First-principles data

Formula  Space group  System  Method  Remark  Result
isolated neutral O–Os atom pair  -  pair energy minus the sum of the isolated-atom energies, lowest state found  scalar-relativistic MP2  not checked against measurements; lacks spin-orbit coupling, which matters here  energy relative to the separated atoms at R = 0.8 Å 144.0 eV; energy relative to the separated atoms at R = 0.9 Å 78.80 eV; energy relative to the separated atoms at R = 1 Å 41.79 eV; energy relative to the separated atoms at R = 1.1 Å 20.08 eV; energy relative to the separated atoms at R = 1.2 Å 7.251 eV; energy relative to the separated atoms at R = 1.3 Å -0.105 eV
rutile-type IrO2  -  -  TASK  not checked against measurements  ballistic-limit conductance per cross-sectional area, current crossing the (001) plane 0.515 ×10¹⁵ S/m²; ballistic-limit conductance per cross-sectional area, current crossing the (100) plane 0.686 ×10¹⁵ S/m²; ballistic-limit conductance per cross-sectional area, current crossing the (110) plane 0.651 ×10¹⁵ S/m²; ballistic-limit conductance per cross-sectional area, current crossing the (101) plane 0.573 ×10¹⁵ S/m²; ballistic-limit conductance per cross-sectional area, current crossing the (111) plane 0.605 ×10¹⁵ S/m²; direction-averaged specific Sharvin conductance 0.625 ×10¹⁵ S/m²
the gas-phase dissociation Ru(allyl)2(CO)2 → Ru(allyl)(CO)2 + allyl  -  -  ωB97M-V//ωB97X-D3(BJ)  not checked against measurements  bond dissociation energy (BDE) at 0 K 2.39 eV
cubic MgO  Fm-3m  primary O recoil, PKA bonded to 6 Mg, 184-atom supercell, 0 K, recoil along [-0.73 -0.14 -1], 37° from the direction to a bonded neighbor, impact parameter 0.6 Å relative to the O atom 2.9 Å ahead  r2SCAN molecular dynamics  this method missed its lab check in oxides; from the kinematics of one head-on collision with a free atom  lowest Xe ion impact energy that can deliver the threshold recoil for any residual damage 67.1 eV; E_min of electrons to transfer Ed (any surviving defect) 163 keV
amorphous multicomponent oxide with In, Ga and Zn cations in a mole ratio of 1:4:1  -  Ga atom (bonded to 5 O at 1.87 to 2.06 Å), non-defective cell, melt-quench realization 2  HSE06 on r2SCAN geometries  such values missed their lab check; a learned potential made the glass  ⁷¹Ga QCC (C_Q) 11.4 MHz
cubic CdSe  F-43m  laterally shifted antiphase boundary on (110), after in-plane rigid-body translation from the ideal configuration  PBEsol on r2SCAN geometries  not checked against measurements  fault energy per unit area 302 mJ/m²
amorphous HfO2 on an amorphous Al2O3 substrate  -  O atom (bonded to 3 Al at 1.79 to 2.19 Å and 1 Hf at 2.34 Å; 2.4 Å from the defect's centre; 1.5 Å into the amorphous Al2O3 from the interface) at an O vacancy (charge +2; 0.3 Å into the amorphous Al2O3 from the interface) in a stack  HSE06 ΔSCF  atoms' shifts narrowly missed their lab check; one small model of the interface; includes a wider rearrangement of the stack; atoms move off their sites; the defect has rebonded away from its first site  ΔEB(O 1s) relative to the same atom in the defect-free system 0.64 eV
TaCl5 + CH3OH → Ta(CH3O)Cl4 + HCl (gas-phase protonolysis)  -  -  transition-state theory with Eckart tunneling on PBE0-D3(BJ)//ωB97X-D3(BJ)  the same calculation in ωB97M-V missed its lab check on rates; overstated, as the saddle lies below the reactants  base-10 logarithm of the limiting high-pressure rate constant k∞ in cm³ molecule⁻¹ s⁻¹ at 100 °C -12.8; base-10 logarithm of the limiting high-pressure rate constant k∞ in cm³ molecule⁻¹ s⁻¹ at 200 °C -13.0; base-10 logarithm of the limiting high-pressure rate constant k∞ in cm³ molecule⁻¹ s⁻¹ at 300 °C -13.1; base-10 logarithm of the limiting high-pressure rate constant k∞ in cm³ molecule⁻¹ s⁻¹ at 400 °C -13.1